Relaxed structures from a DFT study of interstitial C near the interface of SiO2 on 4H-SiC(11-20)

They can include metastable forms and reference structures, such as a clean host or a free molecule. Learned potentials proposed many of the starting structures, and made any amorphous part.

A periodic cell (C81H4O57Si106, charge +2), relaxed in r2SCAN:
248
Lattice="10.6618 0 0 0 10.0772 0 0.455 0.5969 26.1351" pbc="T T T"
Si 2.808 0.196 0.639
C 2.804 2.114 0.584
C 8.082 2.061 0.576
C 6.294 4.466 0.602
Si 9.915 5.419 0.635
C 4.58 7.104 0.632
C 0.91 4.561 0.713
Si 4.494 5.229 0.661
C 10.06 7.278 0.72
Si 6.337 7.743 0.717
C 6.388 9.597 0.673
Si 8.113 0.191 0.778
Si 6.27 2.576 0.796
Si 0.996 2.656 0.764
C 1.099 9.552 0.767
Si 1.19 7.706 0.891
Si 9.011 2.733 2.14
C 8.998 4.638 2.11
Si 0.126 0.191 2.238
Si 5.419 0.176 2.213
Si 3.669 2.691 2.193
C 3.682 4.578 2.197
Si 7.239 5.242 2.208
C 7.264 7.112 2.191
Si 9.055 7.781 2.235
C 3.665 9.633 2.201
C 5.422 2.047 2.307
C 0.104 2.076 2.253
Si 1.887 5.187 2.254
Si 3.72 7.733 2.257
C 9.018 9.657 2.254
C 1.986 7.05 2.359
C 2.778 2.078 3.734
C 8.125 2.105 3.71
C 6.342 4.588 3.716
Si 9.895 5.229 3.743
C 6.357 9.623 3.728
Si 2.791 0.182 3.763
Si 8.125 0.206 3.78
Si 1 2.694 3.796
Si 6.344 2.697 3.795
C 1.002 4.575 3.774
Si 4.566 5.221 3.761
C 4.609 7.115 3.765
C 9.912 7.12 3.762
Si 1.035 7.733 3.824
Si 6.373 7.74 3.771
C 1.022 9.622 3.764
Si 0.13 0.179 5.321
Si 5.461 0.178 5.301
C 0.122 2.071 5.318
C 5.461 2.075 5.314
Si 3.679 2.695 5.297
Si 9.013 2.703 5.292
C 3.682 4.586 5.288
C 9.012 4.59 5.272
Si 1.903 5.216 5.323
Si 7.24 5.222 5.295
C 1.917 7.11 5.336
C 7.251 7.112 5.294
Si 3.694 7.738 5.315
Si 9.022 7.742 5.316
C 3.686 9.627 5.291
C 9.012 9.633 5.301
Si 2.797 0.178 6.849
C 2.794 2.072 6.829
C 8.125 2.076 6.829
C 1.02 4.583 6.85
C 6.352 4.586 6.827
Si 4.574 5.216 6.845
Si 9.907 5.219 6.84
C 4.582 7.11 6.834
C 9.911 7.114 6.84
Si 6.356 7.735 6.847
C 1.02 9.624 6.849
C 6.351 9.624 6.832
Si 8.127 0.181 6.852
Si 1.016 2.695 6.866
Si 6.348 2.696 6.86
Si 1.026 7.736 6.873
C 5.461 2.071 8.392
C 10.79 2.072 8.402
Si 3.682 2.692 8.382
Si 9.015 2.696 8.387
C 3.69 4.581 8.378
C 9.021 4.585 8.369
Si 1.913 5.214 8.401
Si 7.245 5.216 8.383
C 1.917 7.109 8.395
C 7.248 7.11 8.374
Si 3.693 7.731 8.383
Si 9.023 7.735 8.391
C 3.685 9.62 8.379
C 9.015 9.624 8.381
Si 5.461 10.252 8.389
Si 10.791 10.255 8.401
C 2.791 2.063 9.907
C 8.123 2.07 9.922
Si 6.347 2.691 9.945
C 1.03 4.581 9.937
C 6.362 4.58 9.922
Si 4.585 5.208 9.928
Si 9.917 5.213 9.919
C 4.59 7.101 9.902
C 9.921 7.108 9.918
Si 1.031 7.734 9.939
Si 6.365 7.731 9.922
C 1.015 9.625 9.936
C 6.348 9.621 9.924
Si 2.793 10.247 9.929
Si 8.125 10.251 9.928
Si 1.017 2.694 9.957
Si 3.672 2.681 11.446
C 7.279 7.106 11.448
Si 3.705 7.714 11.44
C 5.449 2.068 11.488
C 10.778 2.083 11.517
Si 9.007 2.693 11.467
C 3.699 4.564 11.464
C 9.037 4.581 11.453
Si 1.932 5.212 11.483
Si 7.259 5.209 11.466
C 1.929 7.105 11.465
Si 9.05 7.737 11.467
C 3.68 9.604 11.465
C 9.009 9.623 11.46
Si 5.445 10.253 11.471
Si 10.786 10.26 11.487
C 2.743 2.034 12.927
C 4.649 7.035 12.912
C 8.089 2.046 12.998
C 6.382 4.57 13.023
Si 4.6 5.158 13.016
Si 9.954 5.23 12.976
C 9.953 7.112 13.012
Si 1.073 7.743 13.022
Si 6.384 7.739 12.968
C 1.003 9.619 13.023
C 6.308 9.629 13.005
Si 2.771 10.231 13.007
Si 8.087 10.226 12.998
Si 1.024 2.724 13.075
Si 6.335 2.686 13.051
C 1.085 4.621 13.057
Si 8.977 2.726 14.447
Si 3.858 7.674 14.415
Si 3.572 2.588 14.457
C 9.042 4.605 14.486
Si 7.294 5.295 14.502
C 2.074 7.203 14.547
C 7.264 7.155 14.52
Si 9.024 7.699 14.542
C 3.728 9.517 14.503
C 8.99 9.555 14.48
Si 10.699 10.214 14.526
C 5.363 2.033 14.588
C 10.722 2.032 14.599
C 3.729 4.495 14.611
Si 1.993 5.322 14.614
Si 5.457 10.213 14.608
H 8.495 9.934 15.382
H 2.868 2.073 15.648
O 0.962 5.047 15.844
O 4.755 7.244 15.757
O 3.062 9.471 15.83
O 5.473 2.689 15.904
O 6.449 5.001 15.873
Si 10.016 5.303 15.928
O 9.7 6.916 15.872
O 6.202 9.444 15.871
O 0.559 9.463 15.884
O 8.441 2.333 15.968
O 0.334 2.417 16.015
Si 5.001 4.282 16.003
Si 6.291 7.796 15.995
Si 1.782 8.405 15.968
Si 9.672 2.791 16.946
O 9.6 4.409 17.238
O 1.656 7.611 17.37
O 4.42 4.62 17.472
O 6.908 7.446 17.487
O 9.64 2.028 18.349
Si 7.175 8.127 18.934
O 8.63 8.851 18.949
Si 4.611 4.289 19.021
Si 1.756 7.79 18.957
O 3.34 8.019 19.231
O 5.885 9.069 19.189
O 4.154 2.786 19.328
O 0.661 8.92 19.404
O 6.163 4.428 19.481
O 3.691 10.421 19.678
Si 9.312 2.096 19.915
O 3.748 5.277 19.945
O 1.42 6.493 19.881
Si 4.42 9.025 19.863
Si 9.844 9.204 19.968
O 1.757 2.072 20.228
O 7.772 2.464 20.217
Si 3.341 1.771 20.251
O 7.268 7.18 20.297
O 9.671 0.635 20.5
O 10.171 3.204 20.714
Si 6.91 3.714 20.723
Si 2.475 5.705 20.827
Si 0.992 3.008 21.297
O 9.649 8.323 21.349
O 4.642 8.63 21.42
O 1.712 4.44 21.466
O 7.793 4.885 21.459
Si 7.182 6.344 21.647
O 3.717 1.838 21.824
O 5.862 3.279 21.851
O 3.07 6.593 22.063
O 5.74 6.411 22.333
Si 4.423 7.396 22.421
Si 4.993 2.233 22.699
O 0.943 2.311 22.778
Si 9.062 8.477 22.803
O 5.865 0.924 23.018
O 8.216 6.948 23.038
O 7.9 9.516 23.092
Si 7.141 0.613 23.941
O 8.151 1.882 23.916
O 4.435 7.957 23.925
O 10.172 8.411 23.957
O 4.537 2.925 24.073
O 9.964 3.742 24.139
Si 0.824 3.126 24.162
O 2.186 4.014 24.316
O 7.432 4.18 24.621
Si 8.15 6.62 24.742
Si 8.69 3.052 24.871
Si 3.591 3.681 25.117
O 9.508 5.97 25.323
C 7.2 5.209 25.402
Si 3.967 8.41 25.385
Si 10.347 9.08 25.437
O 6.464 10.462 25.412
O 4.246 5.14 25.482
O 7.607 7.932 25.451
O 1.015 10.02 25.519
O 3.878 10.042 25.491
O 0.737 2.453 25.638
O 9.17 10.177 25.558
O 2.487 7.784 25.701
H 5.945 2.66 25.81
H 1.932 5.533 25.995

A periodic cell (C81H4O57Si106, charge +2), relaxed in r2SCAN:
248
Lattice="10.6618 0 0 0 10.0772 0 0.455 0.5969 26.1351" pbc="T T T"
C 2.772 2.057 0.522
Si 2.796 0.13 0.615
C 8.177 2.045 0.651
Si 6.397 2.716 0.721
C 0.911 4.511 0.746
Si 4.559 5.197 0.717
C 4.544 7.082 0.66
C 10.052 7.191 0.747
Si 6.296 7.713 0.746
C 6.383 9.575 0.662
Si 8.109 0.12 0.844
Si 0.989 2.631 0.759
C 6.358 4.606 0.761
Si 9.91 5.335 0.78
C 1.073 9.499 0.752
Si 1.18 7.651 0.89
Si 5.425 0.178 2.187
C 0.126 2.034 2.249
C 5.465 2.067 2.197
Si 3.68 2.669 2.168
Si 9.04 2.711 2.237
C 3.675 4.548 2.215
C 7.262 7.111 2.235
C 3.662 9.621 2.193
Si 0.134 0.142 2.252
C 9.023 4.607 2.262
Si 1.9 5.155 2.289
Si 7.254 5.226 2.328
Si 3.706 7.712 2.264
Si 9.055 7.742 2.27
C 9.029 9.617 2.298
C 1.975 7.022 2.371
C 2.801 2.054 3.722
C 8.124 2.076 3.75
C 6.345 9.622 3.727
Si 2.796 0.161 3.763
Si 8.121 0.18 3.811
Si 1.024 2.67 3.803
Si 6.341 2.683 3.781
C 1.015 4.549 3.808
C 6.338 4.569 3.795
Si 4.565 5.199 3.786
Si 9.913 5.204 3.824
C 4.603 7.098 3.774
C 9.916 7.096 3.798
Si 1.033 7.708 3.841
Si 6.367 7.735 3.794
C 1.028 9.598 3.774
Si 0.128 0.16 5.33
Si 5.454 0.166 5.304
C 0.125 2.052 5.316
C 5.458 2.059 5.301
Si 3.682 2.682 5.298
Si 9.012 2.688 5.325
C 3.682 4.57 5.308
C 9.011 4.574 5.329
Si 1.909 5.198 5.349
Si 7.237 5.207 5.345
C 7.247 7.103 5.315
Si 3.691 7.722 5.325
Si 9.019 7.726 5.341
C 3.682 9.61 5.293
C 9.009 9.616 5.323
C 1.917 7.092 5.351
Si 2.791 0.165 6.85
C 2.79 2.06 6.825
C 8.119 2.062 6.846
C 4.578 7.099 6.843
C 6.344 9.615 6.834
Si 8.12 0.169 6.867
Si 1.013 2.683 6.872
Si 6.344 2.685 6.861
C 1.016 4.57 6.868
C 6.346 4.574 6.859
Si 4.572 5.205 6.862
Si 9.905 5.207 6.876
C 9.908 7.101 6.861
Si 1.022 7.724 6.885
Si 6.351 7.727 6.861
C 1.015 9.612 6.855
C 5.451 2.063 8.387
C 10.781 2.064 8.402
Si 3.674 2.685 8.381
Si 9.006 2.69 8.401
C 3.682 4.573 8.386
C 9.013 4.577 8.394
Si 1.908 5.206 8.414
Si 7.239 5.209 8.406
C 1.912 7.101 8.403
C 7.242 7.103 8.383
Si 3.686 7.725 8.388
Si 9.017 7.728 8.405
C 3.677 9.612 8.378
C 9.007 9.616 8.391
Si 5.451 10.246 8.389
Si 10.783 10.248 8.405
C 2.779 2.059 9.9
C 8.11 2.066 9.927
Si 6.335 2.689 9.944
C 1.019 4.577 9.944
C 6.35 4.577 9.934
Si 4.575 5.205 9.933
Si 9.908 5.21 9.935
C 4.582 7.098 9.903
C 9.913 7.104 9.928
Si 1.022 7.731 9.944
Si 6.356 7.729 9.925
C 1.004 9.622 9.936
C 6.337 9.618 9.92
Si 2.781 10.244 9.926
Si 8.113 10.248 9.933
Si 1.005 2.691 9.957
Si 3.658 2.684 11.438
C 7.269 7.107 11.445
Si 3.693 7.717 11.437
C 5.434 2.07 11.479
C 10.762 2.083 11.51
Si 8.993 2.695 11.47
C 3.685 4.565 11.459
C 9.023 4.582 11.461
Si 1.919 5.213 11.487
Si 7.247 5.211 11.474
C 1.919 7.107 11.466
Si 9.04 7.738 11.472
C 3.668 9.606 11.457
C 8.997 9.624 11.461
Si 5.431 10.256 11.462
Si 10.771 10.261 11.484
C 2.723 2.039 12.912
C 4.637 7.041 12.905
C 8.071 2.052 12.994
Si 6.319 2.695 13.04
C 6.366 4.577 13.025
Si 4.584 5.165 13.006
Si 9.936 5.236 12.982
C 9.942 7.118 13.012
Si 1.061 7.748 13.02
Si 6.371 7.745 12.957
C 0.987 9.624 13.015
C 6.294 9.635 12.989
Si 2.752 10.238 12.994
Si 8.072 10.232 12.996
Si 1.007 2.731 13.064
C 1.066 4.627 13.055
Si 3.551 2.599 14.438
Si 8.959 2.737 14.44
Si 3.845 7.688 14.404
C 9.02 4.617 14.49
Si 7.269 5.308 14.51
C 2.062 7.215 14.54
C 7.251 7.168 14.501
Si 9.01 7.709 14.539
C 3.71 9.531 14.482
C 8.975 9.564 14.476
Si 10.683 10.225 14.518
C 5.341 2.05 14.562
C 10.706 2.043 14.581
C 3.705 4.505 14.58
Si 1.976 5.334 14.607
Si 5.434 10.236 14.579
H 8.485 9.945 15.38
H 2.854 2.088 15.633
O 4.747 7.277 15.744
O 0.948 5.065 15.84
O 3.048 9.494 15.808
O 6.188 9.486 15.835
O 5.461 2.71 15.873
O 6.406 5.03 15.876
Si 10.001 5.318 15.928
O 9.684 6.929 15.868
O 0.546 9.479 15.875
O 8.434 2.339 15.961
O 0.33 2.44 15.986
Si 4.961 4.296 15.972
Si 6.283 7.84 15.957
Si 1.773 8.425 15.958
Si 9.674 2.804 16.927
O 9.59 4.418 17.233
O 4.272 4.606 17.396
O 6.951 7.54 17.416
O 1.661 7.635 17.357
O 9.674 2.031 18.317
Si 4.539 4.254 18.93
Si 1.744 7.813 18.946
Si 7.172 8.238 18.859
O 8.623 8.971 18.958
O 5.849 9.152 19.11
O 6.117 4.419 19.247
O 3.344 7.962 19.239
O 4.179 2.723 19.251
O 0.663 8.959 19.377
O 3.575 10.372 19.585
O 1.383 6.501 19.841
Si 4.402 9.03 19.817
Si 9.305 2.132 19.872
O 3.677 5.191 19.906
Si 9.857 9.266 19.988
O 7.751 2.487 20.113
O 7.198 7.206 20.106
Si 3.367 1.733 20.2
O 1.809 2.149 20.195
O 9.71 0.713 20.498
Si 6.856 3.756 20.514
O 10.167 3.257 20.655
Si 2.452 5.736 20.787
Si 0.991 3.069 21.216
O 7.737 4.922 21.205
O 9.724 8.437 21.375
O 4.649 8.689 21.392
O 1.665 4.507 21.494
Si 7.196 6.412 21.479
O 5.739 3.347 21.607
O 3.835 1.671 21.76
O 3.066 6.639 21.993
O 5.711 6.398 22.157
Si 4.444 7.408 22.352
Si 5.074 2.263 22.587
O 1.006 2.362 22.708
O 8.155 6.96 22.691
Si 9.016 8.34 22.803
O 6.184 1.19 23.009
O 7.991 9.522 23.19
O 7.08 4.106 23.603
O 4.44 7.892 23.9
Si 7.349 0.683 23.995
O 4.53 2.939 23.955
Si 0.899 3.286 23.997
O 10.135 8.252 23.981
O 8.493 1.876 24.117
O 10.032 3.872 24.061
C 7.276 5.085 24.103
O 2.245 4.059 24.358
Si 9.41 2.744 25.118
Si 3.673 3.649 25.099
Si 3.965 8.345 25.363
Si 10.312 8.938 25.424
O 6.523 10.555 25.414
O 0.532 2.499 25.511
O 4.369 5.07 25.511
O 7.483 7.633 25.522
O 0.948 9.962 25.522
O 3.884 9.984 25.472
H 6.162 2.921 25.623
O 9.327 5.661 25.639
Si 7.786 6.068 25.643
O 9.139 10.041 25.642
O 2.474 7.737 25.693
H 1.9 5.517 26.022

A periodic cell (C81H4O57Si106), relaxed in r2SCAN:
248
Lattice="10.6618 0 0 0 10.0772 0 0.455 0.5969 26.1351" pbc="T T T"
C 8.132 2.101 0.52
Si 2.801 0.169 0.625
C 2.843 2.092 0.57
C 6.393 9.59 0.65
Si 8.118 0.196 0.748
Si 6.361 2.761 0.721
C 0.912 4.532 0.737
C 6.347 4.644 0.721
Si 4.567 5.217 0.698
Si 9.879 5.336 0.716
C 4.549 7.11 0.663
C 10.046 7.2 0.736
Si 6.32 7.725 0.731
Si 1.036 2.639 0.752
C 1.083 9.517 0.767
Si 1.169 7.669 0.894
Si 9.035 2.739 2.135
Si 0.129 0.18 2.232
Si 5.437 0.202 2.168
C 0.131 2.066 2.249
C 5.477 2.09 2.226
Si 3.704 2.695 2.17
C 3.679 4.576 2.216
C 9.018 4.629 2.232
C 7.263 7.132 2.24
Si 9.048 7.772 2.235
C 3.673 9.641 2.2
C 9.021 9.66 2.248
Si 1.897 5.176 2.264
Si 7.243 5.244 2.266
Si 3.712 7.733 2.256
C 1.98 7.044 2.375
C 2.803 2.078 3.728
C 8.139 2.101 3.71
C 6.353 9.641 3.723
Si 2.801 0.184 3.752
Si 8.129 0.206 3.768
Si 1.019 2.692 3.786
Si 6.357 2.707 3.768
C 1.014 4.573 3.8
C 6.347 4.594 3.781
Si 4.572 5.219 3.769
Si 9.906 5.224 3.784
C 4.609 7.118 3.776
C 9.914 7.123 3.782
Si 1.034 7.73 3.827
Si 6.376 7.753 3.779
C 1.029 9.621 3.77
Si 0.135 0.179 5.314
Si 5.465 0.184 5.289
C 0.133 2.071 5.318
C 5.469 2.078 5.303
Si 3.688 2.698 5.287
Si 9.02 2.705 5.288
C 3.688 4.588 5.306
C 9.017 4.593 5.314
Si 1.911 5.215 5.33
Si 7.241 5.224 5.32
C 1.921 7.11 5.348
C 7.252 7.121 5.316
Si 3.698 7.738 5.313
Si 9.024 7.745 5.319
C 3.69 9.628 5.294
C 9.015 9.636 5.305
Si 2.801 0.179 6.842
Si 8.13 0.183 6.847
C 2.8 2.074 6.829
C 8.13 2.078 6.833
C 4.585 7.112 6.844
C 6.353 9.629 6.835
Si 1.021 2.696 6.861
Si 6.352 2.699 6.851
C 1.023 4.585 6.863
C 6.355 4.588 6.854
Si 4.579 5.217 6.85
Si 9.91 5.22 6.855
C 9.914 7.116 6.854
Si 1.029 7.737 6.873
Si 6.359 7.739 6.853
C 1.023 9.626 6.853
C 5.463 2.073 8.392
C 10.792 2.074 8.403
Si 3.684 2.694 8.377
Si 9.016 2.699 8.386
C 3.692 4.583 8.387
C 9.023 4.587 8.388
Si 1.916 5.215 8.403
Si 7.247 5.217 8.396
C 1.92 7.111 8.402
C 7.25 7.113 8.387
Si 3.696 7.733 8.383
Si 9.026 7.738 8.394
C 3.687 9.622 8.381
C 9.016 9.627 8.385
Si 5.463 10.255 8.386
Si 10.794 10.257 8.397
C 2.792 2.064 9.906
C 8.123 2.072 9.925
Si 6.347 2.693 9.944
C 1.031 4.583 9.942
C 6.362 4.582 9.935
Si 4.585 5.21 9.93
Si 9.917 5.215 9.926
C 4.592 7.104 9.907
C 9.922 7.111 9.926
Si 1.034 7.735 9.939
Si 6.367 7.734 9.929
C 1.016 9.627 9.937
C 6.348 9.624 9.928
Si 2.795 10.248 9.926
Si 8.126 10.253 9.928
Si 1.017 2.695 9.953
Si 3.672 2.683 11.443
Si 3.707 7.716 11.442
C 5.45 2.07 11.49
C 10.777 2.084 11.513
Si 9.006 2.695 11.469
C 3.699 4.566 11.464
C 9.036 4.584 11.46
Si 1.931 5.213 11.483
Si 7.258 5.211 11.475
C 1.93 7.107 11.466
C 7.28 7.109 11.459
Si 9.051 7.739 11.472
C 3.682 9.606 11.464
C 9.009 9.626 11.463
Si 5.447 10.254 11.474
Si 10.786 10.262 11.484
C 2.74 2.035 12.92
C 4.652 7.037 12.914
C 8.088 2.05 13.001
C 6.381 4.573 13.029
Si 4.599 5.16 13.013
Si 9.949 5.234 12.98
C 9.952 7.117 13.015
Si 1.074 7.745 13.021
Si 6.387 7.739 12.983
C 1.002 9.621 13.018
C 6.308 9.631 13.01
Si 2.771 10.232 13.004
Si 8.086 10.229 13.001
Si 1.023 2.726 13.066
Si 6.334 2.689 13.055
C 1.081 4.623 13.053
Si 3.57 2.589 14.45
Si 8.979 2.733 14.45
Si 3.863 7.676 14.419
C 9.037 4.612 14.489
Si 7.284 5.3 14.517
C 2.077 7.205 14.535
C 7.259 7.16 14.54
Si 9.018 7.703 14.549
C 3.727 9.519 14.498
C 8.989 9.559 14.481
Si 10.7 10.217 14.523
C 5.36 2.033 14.587
C 10.724 2.037 14.587
C 3.723 4.494 14.59
Si 1.993 5.325 14.605
Si 5.458 10.21 14.618
H 8.498 9.938 15.385
H 2.863 2.075 15.637
O 0.963 5.053 15.832
O 4.753 7.249 15.757
O 3.059 9.473 15.821
O 5.451 2.692 15.902
O 6.426 4.994 15.874
Si 10.018 5.313 15.929
O 9.707 6.923 15.868
O 6.197 9.445 15.878
O 0.563 9.463 15.874
O 8.458 2.335 15.971
O 0.348 2.434 15.99
Si 4.97 4.287 16.003
Si 6.291 7.794 16.047
Si 1.783 8.399 15.967
Si 9.697 2.799 16.946
O 9.606 4.417 17.229
O 1.662 7.574 17.337
O 4.298 4.63 17.417
O 6.89 7.418 17.515
O 9.726 2.042 18.334
Si 1.717 7.778 18.936
Si 4.514 4.303 18.98
O 8.597 8.748 19.014
Si 7.153 7.973 19.061
O 3.283 8.049 19.22
O 3.916 2.862 19.306
O 6.095 4.289 19.276
O 0.621 8.914 19.304
O 5.865 8.953 19.258
O 3.785 10.462 19.534
O 1.376 6.454 19.815
Si 9.301 2.067 19.89
O 3.752 5.364 19.907
Si 4.385 9.025 19.873
Si 9.832 9.159 19.986
O 7.74 2.401 20.063
Si 3.314 1.719 20.238
O 1.712 1.904 20.275
O 7.228 7.011 20.335
O 9.638 0.611 20.439
Si 6.869 3.662 20.551
O 10.155 3.139 20.746
Si 2.441 5.699 20.788
O 7.774 4.782 21.227
Si 0.992 2.931 21.289
O 1.748 4.358 21.358
O 9.846 8.405 21.406
O 4.421 8.745 21.466
O 5.783 3.245 21.664
O 3.769 1.709 21.795
Si 7.147 6.167 21.832
O 2.933 6.621 22.033
O 5.549 6.435 22.088
Si 4.319 7.411 22.373
Si 5.05 2.202 22.632
O 8.316 6.903 22.733
O 1.042 2.271 22.783
Si 9.08 8.311 22.804
O 6.037 0.993 22.987
O 7.959 9.422 23.138
C 7.243 5.257 23.786
Si 7.273 0.568 23.934
O 7.628 4.037 23.929
O 4.382 7.895 23.918
O 8.389 1.749 23.977
O 4.581 2.912 24.005
O 10.204 8.292 23.974
Si 0.928 3.111 24.146
O 10.111 3.771 24.081
O 2.271 4.016 24.315
Si 8.803 3.089 24.762
Si 3.679 3.664 25.098
Si 7.708 6.055 25.436
Si 3.954 8.37 25.381
Si 10.317 8.962 25.423
O 6.491 10.493 25.389
O 4.335 5.105 25.509
O 7.512 7.668 25.539
O 0.964 9.96 25.545
O 3.868 10.009 25.482
O 0.808 2.427 25.618
O 9.284 5.645 25.613
O 9.13 10.037 25.599
H 6.068 2.895 25.684
O 2.473 7.749 25.715
H 1.905 5.523 26.007

A periodic cell (C81H4O57Si106, charge +1, net moment 1 μB), relaxed in r2SCAN:
248
Lattice="10.6618 0 0 0 10.0772 0 0.455 0.5969 26.1351" pbc="T T T"
Si 2.807 0.199 0.642
C 2.799 2.115 0.588
C 8.071 2.078 0.568
C 6.251 4.501 0.625
Si 9.922 5.42 0.624
C 4.583 7.1 0.634
C 0.915 4.564 0.725
Si 4.51 5.202 0.669
C 10.062 7.284 0.729
Si 6.351 7.73 0.706
C 6.39 9.591 0.669
Si 8.108 0.21 0.771
Si 6.261 2.627 0.785
Si 0.994 2.66 0.769
C 1.098 9.555 0.773
Si 1.187 7.709 0.896
Si 9.003 2.743 2.125
C 9.005 4.645 2.111
Si 0.12 0.195 2.237
Si 5.422 0.184 2.202
Si 3.669 2.7 2.195
C 3.659 4.582 2.213
Si 7.224 5.215 2.162
C 7.264 7.108 2.195
Si 3.725 7.731 2.249
Si 9.046 7.782 2.232
C 3.666 9.635 2.204
C 0.099 2.079 2.258
C 5.422 2.055 2.306
Si 1.884 5.186 2.263
C 9.013 9.662 2.253
C 1.986 7.053 2.364
C 2.773 2.078 3.739
C 8.122 2.109 3.71
C 6.341 4.592 3.722
Si 9.887 5.229 3.732
C 6.355 9.624 3.727
Si 2.79 0.184 3.759
Si 8.121 0.211 3.773
Si 0.995 2.698 3.794
Si 6.339 2.705 3.788
C 0.993 4.579 3.785
Si 4.564 5.217 3.755
C 4.608 7.115 3.768
C 9.91 7.124 3.764
Si 1.032 7.735 3.821
Si 6.376 7.736 3.76
C 1.02 9.624 3.767
Si 0.127 0.181 5.316
Si 5.46 0.179 5.293
C 0.118 2.072 5.322
C 5.458 2.075 5.316
Si 3.676 2.696 5.293
Si 9.008 2.706 5.285
C 3.679 4.587 5.294
C 9.007 4.593 5.274
Si 1.899 5.216 5.32
Si 7.233 5.221 5.285
C 1.916 7.111 5.339
C 7.249 7.114 5.296
Si 3.694 7.737 5.308
Si 9.019 7.743 5.31
C 3.684 9.627 5.293
C 9.009 9.635 5.302
Si 2.795 0.177 6.844
Si 8.125 0.182 6.847
C 2.791 2.072 6.832
C 8.123 2.077 6.831
C 6.349 4.587 6.83
Si 4.572 5.215 6.841
Si 9.902 5.219 6.833
C 4.58 7.11 6.837
C 9.909 7.115 6.842
Si 6.355 7.735 6.841
C 6.349 9.624 6.833
Si 1.013 2.695 6.863
Si 6.345 2.697 6.855
C 1.016 4.584 6.854
Si 1.024 7.736 6.868
C 1.017 9.625 6.851
C 5.458 2.071 8.394
C 10.787 2.072 8.405
Si 3.679 2.692 8.379
Si 9.011 2.696 8.383
C 3.688 4.581 8.382
C 9.018 4.585 8.37
Si 1.911 5.213 8.398
Si 7.242 5.215 8.379
C 1.915 7.109 8.397
C 7.246 7.109 8.376
Si 3.692 7.73 8.379
Si 9.021 7.735 8.386
C 3.683 9.619 8.381
C 9.012 9.624 8.382
Si 5.459 10.252 8.385
Si 10.789 10.255 8.397
C 2.789 2.062 9.909
C 8.121 2.069 9.924
Si 6.345 2.69 9.942
C 1.028 4.58 9.94
C 6.36 4.579 9.924
Si 4.583 5.207 9.926
Si 9.914 5.212 9.915
C 4.588 7.1 9.904
C 9.919 7.107 9.919
Si 1.03 7.732 9.936
Si 6.364 7.73 9.919
C 1.013 9.624 9.938
C 6.346 9.62 9.925
Si 2.792 10.245 9.927
Si 8.123 10.25 9.925
Si 1.014 2.692 9.955
Si 3.67 2.679 11.445
Si 3.704 7.713 11.439
C 5.447 2.067 11.49
C 10.776 2.081 11.52
Si 9.005 2.691 11.466
C 3.697 4.562 11.466
C 9.035 4.58 11.453
Si 1.93 5.21 11.481
Si 7.257 5.207 11.463
C 1.928 7.104 11.467
C 7.278 7.105 11.45
Si 9.049 7.735 11.465
C 3.679 9.603 11.467
C 9.008 9.622 11.462
Si 5.444 10.251 11.47
Si 10.784 10.258 11.485
C 2.741 2.032 12.929
C 4.649 7.033 12.914
C 8.087 2.044 12.999
C 6.381 4.567 13.024
Si 4.599 5.156 13.015
Si 9.953 5.228 12.974
C 9.953 7.111 13.012
Si 1.073 7.74 13.022
Si 6.384 7.736 12.969
C 1.002 9.617 13.024
C 6.307 9.627 13.007
Si 2.77 10.229 13.007
Si 8.086 10.224 12.998
Si 1.022 2.722 13.075
Si 6.333 2.683 13.05
C 1.085 4.619 13.058
Si 8.975 2.725 14.447
Si 3.859 7.671 14.418
Si 3.571 2.586 14.458
C 9.041 4.603 14.485
Si 7.293 5.293 14.5
C 2.074 7.2 14.55
C 7.263 7.153 14.522
Si 9.023 7.697 14.541
C 3.726 9.513 14.505
C 8.989 9.552 14.48
Si 10.698 10.212 14.526
C 5.362 2.03 14.589
C 10.72 2.029 14.602
C 3.729 4.492 14.611
Si 1.992 5.319 14.613
Si 5.457 10.209 14.61
H 8.495 9.931 15.383
H 2.868 2.072 15.649
O 0.961 5.042 15.843
O 4.758 7.242 15.76
O 3.061 9.467 15.833
O 5.47 2.686 15.906
O 6.45 4.995 15.87
Si 10.015 5.301 15.927
O 9.701 6.913 15.87
O 6.202 9.441 15.873
O 0.559 9.46 15.884
O 8.438 2.333 15.968
O 0.329 2.414 16.019
Si 5 4.28 16.006
Si 6.295 7.792 16.003
Si 1.781 8.4 15.974
Si 9.667 2.789 16.951
O 9.597 4.409 17.236
O 1.649 7.607 17.374
O 4.42 4.624 17.469
O 6.92 7.436 17.488
O 9.631 2.031 18.354
Si 4.615 4.31 19.026
Si 1.751 7.793 18.964
Si 7.187 8.1 18.95
O 8.634 8.841 18.953
O 3.327 8.057 19.224
O 5.894 9.035 19.195
O 4.085 2.838 19.346
O 0.652 8.915 19.408
O 6.176 4.402 19.456
O 3.767 10.455 19.648
Si 9.316 2.098 19.927
O 3.794 5.348 19.932
O 1.434 6.488 19.883
Si 4.428 9.031 19.869
Si 9.838 9.197 19.987
O 7.779 2.466 20.234
Si 3.343 1.767 20.265
O 1.748 2.002 20.25
O 7.292 7.156 20.305
O 9.668 0.634 20.5
O 10.193 3.204 20.707
Si 6.906 3.715 20.728
Si 2.502 5.705 20.825
Si 1.009 2.982 21.303
O 1.772 4.4 21.416
O 9.645 8.323 21.361
O 4.618 8.639 21.425
O 7.788 4.879 21.463
Si 7.204 6.346 21.681
O 3.724 1.814 21.833
O 5.825 3.288 21.823
O 3.071 6.588 22.071
O 5.74 6.427 22.316
Si 4.424 7.399 22.432
Si 4.995 2.24 22.711
O 0.95 2.309 22.786
Si 9.059 8.462 22.825
O 5.89 0.948 23.018
O 8.232 6.935 23.041
O 7.889 9.499 23.092
Si 7.163 0.618 23.945
O 8.199 1.858 23.913
O 4.426 7.968 23.927
O 10.197 8.44 23.949
O 4.518 2.933 24.07
O 9.962 3.743 24.119
Si 0.808 3.128 24.172
O 2.172 4.015 24.316
O 7.371 4.117 24.567
Si 8.65 3.099 24.844
Si 8.16 6.551 24.78
Si 3.58 3.691 25.124
C 7.097 5.244 25.315
O 9.589 5.982 25.287
Si 3.972 8.407 25.399
Si 10.345 9.081 25.443
O 6.47 10.457 25.405
O 4.197 5.153 25.498
O 7.664 7.909 25.472
O 1.015 10.024 25.527
O 3.878 10.042 25.497
O 0.73 2.458 25.648
O 9.173 10.179 25.565
O 2.485 7.789 25.706
H 5.917 2.65 25.844
H 1.947 5.531 26.012
